Compound  Space group  Case  Method  Remark  Result
In₂Al₅P₅Sb₂  R3m  -3% [112̄0] uniaxial strain  GGA-PBEsol  -  energy relative to the unstrained cell 6.506 meV/atom; uniaxial stress, positive in tension -2.784 GPa
VPtGa  Cmcm  ε = -4.5% along [010], all other strain components zero  GGA-PBEsol  doubtful  energy relative to the unstrained cell 32.00 meV/atom
γ-MoC  -  shear strain of +1.8% between the [0001] and [112̄0] directions  PET-OMAD-S (machine-learned potential)  -  energy relative to the unstrained cell 2.247 meV/atom; shear stress 3.857 GPa
A15 Mo₃Si  -  -3% biaxial strain parallel to (001)  GGA-PBEsol  -  energy relative to the unstrained cell 50.09 meV/atom; mean in-plane stress, positive in tension -19.35 GPa
LuGa₂Al₂  I4/mmm  +2% biaxial strain parallel to (001)  r2SCAN-L  doubtful  energy relative to the unstrained cell 5.507 meV/atom
Ta₂Co₂Al  P4/mbm  +3% (001) biaxial strain, out-of-plane dimension fixed  GGA-PBEsol  doubtful  energy relative to the unstrained cell 33.63 meV/atom
C6N4  P21/c  -0.8% biaxial strain in the (010) plane  r2SCAN+D3(BJ)  -  energy relative to the unstrained cell 0.240 meV/atom; mean in-plane stress, positive in tension -0.156 GPa
SrCuMnGe₂  I4̄m2  +1% [001] uniaxial strain  HSEsol  doubtful  energy relative to the unstrained cell 0.635 meV/atom; uniaxial stress, positive in tension 0.980 GPa
delafossite AgInO₂  -  -3% biaxial strain parallel to (112̄0)  GGA-PBEsol  -  energy relative to the unstrained cell 22.36 meV/atom; mean in-plane stress, positive in tension -8.092 GPa
InGaSSe  R3m  -1.6% biaxial strain parallel to (0001)  CHGNet 0.3.0+D3(BJ) (machine-learned potential)  -  energy relative to the unstrained cell 2.186 meV/atom; mean in-plane stress, positive in tension -0.916 GPa
Hf3NbO8  P-4m2  -2.25% biaxial strain in the (001) plane  GGA-PBEsol  -  energy relative to the unstrained cell 21.91 meV/atom; mean in-plane stress, positive in tension -14.72 GPa
rhombohedral WS₂  -  ε = +1.5% along [11̄00], all other strain components zero  SevenNet-l3i5+D3(BJ) (machine-learned potential)  -  energy relative to the unstrained cell 2.440 meV/atom; uniaxial stress, positive in tension 2.957 GPa
h-BN  P63/mmc  -3% biaxial strain in the (0001) plane  DFT-LDA  -  energy relative to the unstrained cell 62.93 meV/atom; mean in-plane stress, positive in tension -40.60 GPa
ZrTi₃O₈  Pm  -2.4% [010] uniaxial strain  PET-MAD-S 1.6 (machine-learned potential)  -  energy relative to the unstrained cell 7.416 meV/atom; uniaxial stress, positive in tension -8.316 GPa
MoPd8  I4/mmm  -0.75% biaxial strain in the (001) plane  GGA-PBEsol  -  energy relative to the unstrained cell 1.144 meV/atom; mean in-plane stress, positive in tension -1.770 GPa
BAl6P2As5  Imm2  +1% biaxial strain in the (001) plane  PET-MAD-S 1.6+D3(BJ) (machine-learned potential)  -  energy relative to the unstrained cell 1.636 meV/atom; mean in-plane stress, positive in tension 1.250 GPa